CaInCl3 (space group Cmcm), Hg substituting for In, 1 out of 6 by r2SCAN+rVV10 => calculated largest energy gap near the Fermi level 2.844 eV, calculated E_LUMO − E_HOMO 0.577 eV